Computed values

According to r²SCAN+rVV10, monoclinic ZrO$_{2}$:Al (P21/c), 12.5% cation-site substitution, compensating V_O on 3.12% of the O sites, dopants clustered on neighbouring sites (Zr$_{28}$Al$_{4}$O$_{62}$ periodic cell, no epitaxial constraint, relaxed lattice) has a mean Bader net atomic charge on aluminum of 2.59 e, a mean Bader net atomic charge on zirconium of 2.68 e and a mean Bader net atomic charge on oxygen of -1.38 e. At the r²SCAN+rVV10 level, AlN:Mg,Si (8.33 and 8.33 cat%, respectively), layered hexagonal structure with the layers fixed flat (lattice-matched in plane to wurtzite (0001), biaxially strained by +3%, one SQS supercell (Al$_{40}$Mg$_{4}$Si$_{4}$N$_{48}$)) shows a mean Bader net atomic charge on aluminum of 2.53 e, a mean Bader net atomic charge on magnesium of 1.70 e, a mean Bader net atomic charge on silicon of 3.17 e and a mean Bader net atomic charge on nitrogen of -2.51 e. According to r²SCAN+rVV10, antipolar orthorhombic Pbca Hf$_{0.5}$Zr$_{0.5}$O$_{2}$ with an aluminum cation fraction of 12.5% and a compensating oxygen-vacancy concentration of 3.12% of O sites (+2% biaxial strain relative to the polar phase's (111) plane, lowest-energy orientation for this phase, one Hf$_{14}$Zr$_{14}$Al$_{4}$O$_{62}$ SQS cell) has a mean Bader net atomic charge on aluminum of 2.59 e, a mean Bader net atomic charge on hafnium of 2.72 e, a mean Bader net atomic charge on zirconium of 2.69 e and a mean Bader net atomic charge on oxygen of -1.39 e. According to r²SCAN+rVV10, zinc-blende-type AlN alloyed with Be and Ge at cation fractions of 4.17% and 4.17%, respectively (fully relaxed, single Al$_{44}$Be$_{2}$Ge$_{2}$N$_{48}$ SQS) has a mean Bader net atomic charge on aluminum of 2.49 e, a mean Bader net atomic charge on germanium of 2.04 e, a mean Bader net atomic charge on beryllium of 1.73 e and a mean Bader net atomic charge on nitrogen of -2.44 e.